Calculations on Y2ScN3 (Immm) with HSE06 hybrid DFT yield a net moment of 0.00 μB/atom. Calculations on PrNHCl (Pnma) with HSE06 hybrid DFT (remark: 4f levels left out) yield a computed least direct gap of 4.53 eV. With r2SCAN+rVV10, we obtain for Hf2Ni3 (I4/mmm) a density of 12.20 g/cm³, an energy above competing phases of 78 meV/atom, a cohesive energy of 6.05 eV/atom and a states at Fermi level of 0.48 per eV per atom. Calculations on CdBeSe2 (I-42d) (temperature: 300) with r2SCAN+rVV10 yield a lattice thermal conductivity in its best direction at 300 K by the Boltzmann equation in r2SCAN of 7.82 W/(m K), a mean lattice thermal conductivity with one isotope of each element at 300 K by the Boltzmann equation in r2SCAN of 7.53 W/(m K), a share of the heat-carrying phonons' scattering that is by four-phonon collisions at 300 K by the Boltzmann equation in r2SCAN of 12.1 %, a free path beyond which half of the heat is carried at 300 K by the Boltzmann equation in r2SCAN of 159.6 nm, a lattice thermal conductivity along a at 300 K by the Boltzmann equation in r2SCAN of 7.82 W/(m K) and a lattice thermal conductivity along b at 300 K by the Boltzmann equation in r2SCAN of 7.82 W/(m K). With HSE06 hybrid DFT, we obtain for InGaAl2O6 (C2/c) an energy of formation of -2.38 eV/atom. Calculations on TiSnO4 (P-421m) with r2SCAN+U yield a volume of 11.3 Å³/atom. Calculations on Zr2V3Fe (R-3m) with r2SCAN meta-GGA yield a volume of 16.1 Å³/atom. Calculations on LiTaTeO6 (R3) with r2SCAN+rVV10 with independent particles and HSE06's gap, at 589 nm yield a birefringence at 589 nm, if that lies below the direct gap of 0.017 and a refractive index at 589 nm, if that lies below the direct gap of 2.07. With PET-MAD, anharmonic (SCPH), static frequency at 300 K, on a structure that the potential relaxed and DFT didn't, we obtain for Heusler Ni2CuSn (temperature: 300) a static frequency of the lowest optical mode at Γ at 300 K by SCPH in a learned potential of 154 cm⁻¹. With r2SCAN meta-GGA, we obtain for Sc2HCl2 (P-3m1) a volume of 18.5 Å³/atom. Calculations on Ag2SnCl6 (Pnnm) (temperature: 900, bands: hse06, carriers: holes, doping: 19) with phonons at Γ and the response to a field (r2SCAN) yield a static permittivity, as AMSET was given it of 7.8 and a polar phonon's effective energy of 15 meV. Calculations on Ag2SiP2 (I-42d) with HSE06 hybrid DFT yield a computed least direct gap of 1.11 eV. Calculations on the (100) surface of xenotime-type ScPO4 with r2SCAN+rVV10 yield a surface energy of 0.94 J/m2. With r2SCAN meta-GGA, we obtain for Ca3ZnO (I4/mcm) a net moment of 0.00 μB/atom. With r2SCAN meta-GGA, we obtain for SrCu2GeS4 (P3221) a density of 4.17 g/cm³, an energy above competing phases of -9 meV/atom and a cohesive energy of 4.10 eV/atom. Experimentally, SrCu2GeS4 (trigonal) has a density of 4.12 g/cm³ (from lattice parameters, X-ray). Calculations on Co4Ga3Ge (R3) with r2SCAN meta-GGA yield a volume of 12.2 Å³/atom. Calculations on the (12-32) surface of Mg3MoO6 (R-3) with r2SCAN meta-GGA (remark: perhaps lowered by a distortion) yield a surface energy of 1.04 J/m2. With r2SCAN, from the Fermi surface, we obtain for Rb2LaNb2O7 (Cmcm) a mean plasma frequency of 2.37 eV. Calculations on SrFeSbO5 (Pbam) with r2SCAN meta-GGA yield a lowest optical vibration at Γ of 87 cm⁻¹. With r2SCAN meta-GGA, we obtain for AgZnInTe3 (C222) a bulk modulus of 45 GPa. With r2SCAN+rVV10, we obtain for the (110) surface of Al2SbAs (I-42d) an ionization energy of 5.35 eV. With r2SCAN meta-GGA, we obtain for the (10-14) surface of Sr2Au6Ge3 (R-3c) a surface energy of 0.61 J/m2. Calculations on Ba3MgSi8 (R32) with r2SCAN meta-GGA yield a bulk modulus of 57 GPa. Calculations on CuIr2Te4 (Fd-3m) with HSE06 hybrid DFT yield a computed band gap of 0.00 eV.